Calculated properties

Formula & System & Functional & Remark & Result \\
\hline
amorphous oxide of In and Ga in the atomic ratio 1:2 & O atom (bonded to 2 In and 1 Ga at 1.83 to 2.15 Å), quenched structure 5, no defects & HSE06 on r2SCAN geometries & such values missed their lab check; a learned potential made the glass & quadrupole coupling C_Q of ¹⁷O 4.87 MHz \\
amorphous In-Zn oxide (In:Zn = 1:3) & O atom (bonded to 4 Zn; to 5 Zn without the defect; 2.29 Å from the defect) at an O vacancy (charge +2; the missing O was bonded to 4 Zn; nearest metals Zn at 1.8 Å, Zn at 1.9 Å, Zn at 2.0 Å, Zn at 2.1 Å and Zn at 3.0 Å) & LAK on r2SCAN geometries & such values missed their lab check; a learned potential made the glass & quadrupole coupling C_Q of ¹⁷O -2.66 MHz \\
amorphous oxide of In and Ga in the atomic ratio 1:5 & O atom (neighbours Ga at 1.83 Å (which has 4 O), Ga at 1.86 Å (4 O), In at 2.27 Å (5 O); 3.31 Å from the defect) at an O vacancy (charge 0; the missing O was bonded to 3 Ga; nearest metals Ga at 1.7 Å, Ga at 2.2 Å, Ga at 2.2 Å, Ga at 3.4 Å and Ga at 3.5 Å) & HSE06 on r2SCAN geometries & such values missed their lab check; a learned potential made the glass; includes a lasting rearrangement of the glass & quadrupole coupling C_Q of ¹⁷O 5.62 MHz; field-gradient asymmetry η 0.14 \\
amorphous In-Zn oxide (In:Zn = 2:1) & O atom (bonded to 3 In and 1 Zn; to 2 In and 1 Zn without the defect; 3.35 Å from the defect) at interstitial H (charge -1; as a hydroxyl; nearest metals Zn at 2.3 Å, In at 2.5 Å, In at 2.7 Å, In at 2.8 Å and In at 2.9 Å) & LAK on r2SCAN geometries & such values missed their lab check; a learned potential made the glass; it may ionize in a larger cell; metals trap two of the electrons, and in HSE06 such forms are almost never as stable as charge +1 & quadrupole coupling C_Q of ¹⁷O -0.90 MHz \\
amorphous multicomponent oxide with In, Ga and Zn cations in a mole ratio of 2:1:1 & O atom (bonded to 1 In, 1 Ga and 1 Zn; to 1 In, 2 Ga and 1 Zn without the defect; 2.37 Å from the defect) at an O vacancy (charge 0; the missing O was bonded to 1 In and 2 Ga; nearest metals Ga at 1.1 Å, Ga at 1.7 Å, In at 2.6 Å, In at 3.0 Å and Zn at 3.3 Å) & HSE06 on r2SCAN geometries & such values missed their lab check; a learned potential made the glass & quadrupole coupling C_Q of ¹⁷O 3.05 MHz \\
amorphous In-Ga oxide (In:Ga = 2:1) & O atom (bonded to 2 In and 1 Ga; 3.77 Å from the defect) at an O vacancy holding one H (charge +1; as H on metal; the missing O was bonded to 4 In; nearest metals In at 2.0 Å, In at 2.2 Å, In at 2.3 Å, In at 2.6 Å and In at 3.6 Å) & HSE06 on r2SCAN geometries & such values missed their lab check; a learned potential made the glass & quadrupole coupling C_Q of ¹⁷O -3.46 MHz \\
amorphous oxide of Ga and Zn in the atomic ratio 1:2 & O atom (bonded to 1 Ga and 2 Zn; 2.84 Å from the defect) at an O vacancy holding one H (charge +1; as H on metal; the missing O was bonded to 2 Ga and 1 Zn; nearest metals Ga at 2.1 Å, Zn at 2.3 Å, Ga at 2.4 Å, Ga at 3.0 Å and Zn at 3.2 Å) & r2SCAN meta-GGA & such values missed their lab check; a learned potential made the glass; includes a lasting rearrangement of the glass & quadrupole coupling C_Q of ¹⁷O 4.40 MHz; field-gradient asymmetry η 0.20 \\
amorphous multicomponent oxide with In, Ga and Zn cations in a mole ratio of 1:3:2 & O atom (bonded to 2 In and 2 Ga; 2.97 Å from the defect) (the higher in coupling of 2 such) at interstitial H (charge -1; as a hydroxyl; nearest metals Zn at 2.7 Å, Ga at 2.7 Å, Ga at 2.9 Å, In at 2.9 Å and Ga at 3.2 Å) & r2SCAN meta-GGA & such values missed their lab check; a learned potential made the glass; metals trap two of the electrons, and in HSE06 such forms are almost never as stable as charge +1 & quadrupole coupling C_Q of ¹⁷O 1.37 MHz; field-gradient asymmetry η 0.54 \\
amorphous oxide of Ga and Zn in the atomic ratio 1:1 & O atom (bonded to 1 Ga and 3 Zn; 3.75 Å from the defect) at an O vacancy (charge 0; the missing O was bonded to 1 Ga and 3 Zn; nearest metals Zn at 1.4 Å, Zn at 1.8 Å, Zn at 2.1 Å, Ga at 2.2 Å and Ga at 3.5 Å) & HSE06 on r2SCAN geometries & such values missed their lab check; a learned potential made the glass & quadrupole coupling C_Q of ¹⁷O -3.32 MHz \\
amorphous multicomponent oxide with In, Ga and Zn cations in a mole ratio of 1:4:1 & O atom (bonded to 2 Ga and 1 Zn; 3.12 Å from the defect) at interstitial H (charge -1; as a hydroxyl; nearest metals Zn at 2.3 Å, Ga at 2.3 Å, In at 2.5 Å, Ga at 2.8 Å and Ga at 3.0 Å) & LAK on r2SCAN geometries & such values missed their lab check; a learned potential made the glass; metals trap two of the electrons, and in HSE06 such forms are almost never as stable as charge +1 & quadrupole coupling C_Q of ¹⁷O 5.17 MHz \\
amorphous oxide of Ga and Zn in the atomic ratio 2:1 & O atom (bonded to 2 Ga and 1 Zn at 1.82 to 1.95 Å), quenched structure 3, no defects & HSE06 on r2SCAN geometries & such values missed their lab check; a learned potential made the glass & quadrupole coupling C_Q of ¹⁷O 5.08 MHz \\
amorphous multicomponent oxide with In, Ga and Zn cations in a mole ratio of 1:1:4 & O atom (bonded to 4 Zn; 2.71 Å from the defect) at an O vacancy holding one H (charge -1; as H on metal; the missing O was bonded to 2 Ga and 2 Zn; nearest metals Zn at 1.3 Å, Ga at 1.9 Å, Ga at 2.4 Å, Zn at 2.5 Å and Zn at 2.9 Å) & r2SCAN meta-GGA & such values missed their lab check; a learned potential made the glass; metals trap two of the electrons, and in HSE06 such forms are almost never as stable as charge +1 & quadrupole coupling C_Q of ¹⁷O 2.36 MHz; field-gradient asymmetry η 0.60 \\
amorphous oxide of Ga and Zn in the atomic ratio 1:5 & O atom (bonded to 1 Ga and 3 Zn at 1.89 to 2.23 Å), quenched structure 3, no defects & HSE06 on r2SCAN geometries & such values missed their lab check; a learned potential made the glass & quadrupole coupling C_Q of ¹⁷O 2.83 MHz \\
amorphous oxide of In and Ga in the atomic ratio 1:1 & O atom (bonded to 2 In and 1 Ga; 3.28 Å from the defect) at an O vacancy with one H 2.4 Å away (charge -1; as H on metal; the missing O was bonded to 1 In and 2 Ga; the metals nearest to the vacant site are Ga at 1.3 Å, In at 1.9 Å, Ga at 2.2 Å, Ga at 3.6 Å and In at 3.6 Å) & r2SCAN meta-GGA & such values missed their lab check; a learned potential made the glass; metals trap two of the electrons, and in HSE06 such forms are almost never as stable as charge +1 & quadrupole coupling C_Q of ¹⁷O 3.51 MHz; field-gradient asymmetry η 0.64 \\
amorphous multicomponent oxide with In, Ga and Zn cations in a mole ratio of 1:3:6 & O atom (bonded to 2 In and 2 Zn; 2.53 Å from the defect) at an O vacancy (charge +2; the missing O was bonded to 1 In, 1 Ga and 2 Zn; nearest metals Ga at 2.2 Å, Zn at 2.2 Å, Zn at 2.3 Å, In at 2.5 Å and Zn at 2.9 Å) & r2SCAN meta-GGA & such values missed their lab check; a learned potential made the glass & quadrupole coupling C_Q of ¹⁷O 5.40 MHz; field-gradient asymmetry η 0.69 \\
amorphous oxide of In and Zn in the atomic ratio 1:2 & O atom (bonded to 1 In and 3 Zn; 3.96 Å from the defect) at an O vacancy with two H 4.3 Å away (charge 0; as two H on metals; the missing O was bonded to 4 In; the metals nearest to the vacant site are In at 2.2 Å, In at 2.7 Å, In at 2.7 Å, In at 2.9 Å and Zn at 3.0 Å) & LAK on r2SCAN geometries & such values missed their lab check; a learned potential made the glass; includes a lasting rearrangement of the glass & quadrupole coupling C_Q of ¹⁷O 1.98 MHz \\
amorphous oxide of In and Zn in the atomic ratio 1:5 & O atom (bonded to 1 In and 4 Zn at 2.01 to 2.31 Å), quenched structure 5, no defects & HSE06 on r2SCAN geometries & such values missed their lab check; a learned potential made the glass & quadrupole coupling C_Q of ¹⁷O 2.44 MHz \\
amorphous oxide of Ga and Zn in the atomic ratio 5:1 & O atom (bonded to 2 Ga and 2 Zn; 3.02 Å from the defect) at an O vacancy (charge 0; the missing O was bonded to 3 Ga; nearest metals Ga at 1.5 Å, Ga at 1.8 Å, Ga at 2.4 Å, Zn at 3.2 Å and Ga at 3.5 Å) & r2SCAN meta-GGA & such values missed their lab check; a learned potential made the glass & quadrupole coupling C_Q of ¹⁷O -3.97 MHz; field-gradient asymmetry η 0.82 \\
amorphous oxide of In and Zn in the atomic ratio 5:1 & O atom (bonded to 4 In; 3.87 Å from the defect) at interstitial H (charge -1; as H on metal; nearest metals Zn at 1.7 Å, In at 1.9 Å, In at 2.3 Å, In at 3.1 Å and In at 3.4 Å) & LAK on r2SCAN geometries & such values missed their lab check; a learned potential made the glass; usually not the lowest form at this charge & quadrupole coupling C_Q of ¹⁷O 1.94 MHz \\
amorphous multicomponent oxide with In, Ga and Zn cations in a mole ratio of 5:1:3 & O atom (bonded to 1 In and 3 Zn; 3.88 Å from the defect) at interstitial H (charge -1; as a hydroxyl; nearest metals In at 2.5 Å, In at 2.5 Å, Zn at 2.5 Å, In at 2.6 Å and In at 2.7 Å) & r2SCAN meta-GGA & such values missed their lab check; a learned potential made the glass; it may ionize in a larger cell; metals trap two of the electrons, and in HSE06 such forms are almost never as stable as charge +1; includes a lasting rearrangement of the glass & quadrupole coupling C_Q of ¹⁷O 4.12 MHz; field-gradient asymmetry η 0.85 \\
amorphous oxide of In and Ga in the atomic ratio 3:1 & O atom (bonded to 3 In; 1.71 Å from the defect) at an O vacancy holding two H (charge +2; as one H on metal and a hydroxyl; the missing O was bonded to 3 In and 1 Ga; nearest metals Ga at 2.0 Å, In at 2.1 Å, In at 2.2 Å, In at 2.4 Å and In at 3.6 Å) & r2SCAN meta-GGA & such values missed their lab check; a learned potential made the glass & quadrupole coupling C_Q of ¹⁷O 4.08 MHz; field-gradient asymmetry η 0.59 \\
amorphous multicomponent oxide with In, Ga and Zn cations in a mole ratio of 2:1:3 & O atom (bonded to 2 In and 2 Zn at 2.00 to 2.18 Å), quenched structure 6, no defects & r2SCAN meta-GGA & such values missed their lab check; a learned potential made the glass & quadrupole coupling C_Q of ¹⁷O 1.76 MHz; field-gradient asymmetry η 0.35 \\
amorphous In-Ga-Zn oxide (In:Ga:Zn = 1:2:1) & O atom (bonded to 1 Ga and 2 Zn at 1.82 to 1.93 Å) (the lower in coupling of 2 such), defect-free, quenched sample 6 & HSE06 on r2SCAN geometries & such values missed their lab check; a learned potential made the glass & quadrupole coupling C_Q of ¹⁷O 4.93 MHz \\
amorphous multicomponent oxide with In, Ga and Zn cations in a mole ratio of 4:1:1 & O atom (bonded to 5 In at 2.19 to 2.41 Å), quenched structure 6, no defects & HSE06 on r2SCAN geometries & such values missed their lab check; a learned potential made the glass & quadrupole coupling C_Q of ¹⁷O 2.43 MHz \\